Simulation summary

With PBEsol, we obtain for WMoIrO9 in P4mm, #99 (under 3 GPa pressure) (remark: doubtful: the average over energy may be far from the value at the Fermi level itself, and can even change the other way) a DOS near EF (about ±0.4 eV) of 0.288 states/eV per atom.

Calculations on TaNb2W3C5 in Cm, #8 (-2% equibiaxial strain in (010)) with r²SCAN yield a DOS near EF (about ±0.4 eV) of 0.363 states/eV per atom, a strain energy of 17.18 meV atom⁻¹ and a mean in-plane stress σ∥ (positive = tensile) of -12.09 GPa.